First-principles data

1. BaSiP2O8 in C2/m, -2.4% biaxial strain in the (001) plane: DD-RSH-CAM computed electronic band gap 9.83 eV
2. Ti4In2Sn5Ge in No. 8: AM05 (remark: doubtful: it includes the strain energy of another functional's geometry) E_form -0.24 eV per atom
3. ZnRh7 in No. 225: PBEsol (remark: doubtful) density of electronic states g(E) within roughly 0.2 eV on either side of the Fermi level 1.171 states/eV per atom
4. sodium titanium disulfide (NaTiS2) in No. 164, at 15 gigapascals: PBEsol+DMFT computed electronic band gap 0.00 eV